Calculated properties

DFT (r2SCAN) predicts that TiWB2 in Pmc21 has an a-axis length of 3.079 Å, a cell length b of 4.504 Å, a c-axis length of 5.915 Å, a density of 10.26 g/cc, an average nearest-neighbor distance of 2.081 Å and a separation of the closest pair of atoms of 1.846 Å.
DFT (r2SCAN) predicts that SrScPO in #26 has an a-axis length of 4.508 Å, a cell length b of 6.888 Å and a c-axis length of 6.120 Å.
DFT (r2SCAN) gives a titanium atom occupying a hafnium lattice site (TiHf) (site 2 of 3) in Hf₃TaN₄ in #25 (site fraction 1/12) an a-axis length of 3.083 Å, a cell length b of 5.441 Å, a c-axis length of 5.348 Å, an average of the 6 shortest interatomic distances from the doping site of 2.250 Å and a volume change per atom of -0.945 %.
DFT (r2SCAN) predicts that a tellurium atom occupying an arsenic lattice site (TeAs) (site 2 of 4) in ordered AlAs₀.₈Sb₀.₂ in #8 (site fraction 1/20) has an a-axis length of 13.58 Å, a cell length b of 4.095 Å, a c-axis length of 10.04 Å, an average of the 4 shortest interatomic distances from the doping site of 2.721 Å and a volume change per atom of 0.824 %.
DFT (r2SCAN) gives a lithium atom occupying a gold lattice site (LiAu) (10-fold site) in Au₂CuSn in #160 (site fraction 1/16) an a-axis length of 4.359 Å, a c-axis length of 13.65 Å, an average of the 10 shortest interatomic distances from the doping site of 2.850 Å and a volume change per atom of -1.109 %.
DFT (r2SCAN) gives a bismuth atom occupying a germanium lattice site (BiGe) in Ag₂In₂GeSe₆ in #9 (site fraction 1/4) an a-axis length of 12.95 Å, a cell length b of 7.676 Å, a c-axis length of 12.88 Å, an average of the 4 shortest interatomic distances from the doping site of 2.662 Å and a volume change per atom of 2.247 %.
DFT (r2SCAN) gives a carbon atom occupying a phosphorus lattice site (CP) in ordered In₀.₅Ga₀.₅P₀.₂₅As₀.₇₅ in #5 (site fraction 1/4) an a-axis length of 12.84 Å, a cell length b of 5.791 Å, a c-axis length of 5.784 Å, an average of the 4 shortest interatomic distances from the doping site of 2.129 Å and a volume change per atom of -2.895 %.
DFT (r2SCAN) gives a ruthenium atom occupying a tantalum lattice site (RuTa) (6-fold site) in LiSrHTa₂O₇ in #40 (12.5% Ru substitution) an a-axis length of 5.538 Å, a cell length b of 5.505 Å, a c-axis length of 18.75 Å, an average of the 6 shortest interatomic distances from the doping site of 1.941 Å and a volume change per atom of -0.827 %.
DFT (r2SCAN) gives a mercury atom occupying a zinc lattice site (HgZn) in ZrCo₂Zn in #123 (site fraction 1/8) an a-axis length of 4.045 Å, a c-axis length of 3.308 Å, an average of the 12 shortest interatomic distances from the doping site of 2.747 Å and a volume change per atom of 1.456 %.
DFT (r2SCAN) predicts that Cs2LiMnH6 in P-3m1 has an a-axis length of 6.206 Å and a c-axis length of 4.890 Å.
DFT (r2SCAN) predicts that a fluorine atom occupying an oxygen lattice site (FO) (site 4 of 4) in ordered Sn₀.₇₅Ge₀.₂₅O₂ in #47 (site fraction 1/16) has an a-axis length of 3.175 Å, a cell length b of 6.620 Å, a c-axis length of 6.762 Å, an average of the 3 shortest interatomic distances from the doping site of 2.142 Å and a volume change per atom of 3.234 %.
DFT (r2SCAN) gives an iridium atom occupying a cobalt lattice site (IrCo) in AgCoF₄ in #65 (site fraction 1/4) (remark: not the ground state) an a-axis length of 7.246 Å, a cell length b of 7.390 Å, a c-axis length of 3.171 Å, an average of the 6 shortest interatomic distances from the doping site of 1.973 Å and a volume change per atom of 3.020 %.
DFT (r2SCAN) predicts that HfSn₃O₈ in #71 has an a-axis length of 6.416 Å, a cell length b of 6.754 Å and a c-axis length of 6.777 Å.
DFT (r2SCAN) predicts that an aluminum atom occupying a tin lattice site (AlSn) in half-Heusler TaCoSn (site fraction 1/8) has an a-axis length of 5.901 Å, an average of the 4 shortest interatomic distances from the doping site of 2.511 Å and a volume change per atom of -1.044 %.
DFT (r2SCAN) predicts that Ba₄In₂O in #11 has an a-axis length of 8.504 Å, a cell length b of 7.547 Å and a c-axis length of 9.175 Å.
DFT-PBEsol gives Al substituting for Mn in CsMnAs in P4/nmm (1 in 8) (remark: doubtful: the cell's symmetry or starting geometry may have kept it from a lower structure) an a-axis length of 4.128 Å, a c-axis length of 12.49 Å and a volume change per atom of 2.320 %.